DFT results

[HSE06 on r2SCAN+rVV10 geometries] free-standing (101)-oriented film of polar orthorhombic HfO2 (Pmn21, 6 cation layers thick), indices referred to a 3.4 × 5.1 × 3.8 Å cell, clean surfaces, faces labeled by the as-cut polarization (remark: not checked against measurements; the film left that phase as it relaxed, and what it became depends on the search; the k-mesh can miss a band edge): ionization energy (IE) of the surface toward which the polarization points = 8.16 eV, ionization potential of the negatively polarized surface = 8.16 eV, electron affinity (EA) on the face with positive polarisation charge = 2.91 eV, electron affinity χ of the negatively poled surface = 2.91 eV, calculated bandgap (counting any surface states) = 5.25 eV